Crystal & Space group & Case & Method & Remark & Result \\
\hline
wurtzite GaN & P63mc & Sb on Ga's site, charge +2 & r2SCAN & such values missed their lab check, which had only other elements & initial-state Ga 2p BE shift vs. the perfect crystal (avg. of 3 atoms, 3.2 Å from defect center) 0.91 eV; initial-state Ga 2p BE shift vs. the perfect crystal (avg. of 9 atoms, 3.3 Å from defect center) 0.91 eV \\
beta-Ga2O3 & C2/m & Al on Ga's site, charge 0, on the Ga site with 6 O at 1.94 to 2.07 Å & r2SCAN & such values missed their lab check, which had only other elements & initial-state Ga 2p BE shift vs. the perfect crystal (avg. of 2 atoms, 3.0 Å from defect center) 0.03 eV; initial-state Ga 2p BE shift vs. the perfect crystal (avg. of 2 atoms, 3.1 Å from defect center) 0.01 eV; initial-state Ga 2p BE shift vs. the perfect crystal (avg. of 5 atoms, 3.3 Å from defect center) 0.00 eV \\